DFT results

formula, symmetry, functional, remark, ΔE_mix vs. Fm-3m Ba2SnTiO6 and Fm-3m Sr2SnTiO6 [meV atom⁻¹]
BaSrSnTiO6, "F-43m, no. 216", SevenNet-0+D3(BJ) (machine-learned potential), doubtful: the cell and its end members may not have kept one structure, 6.258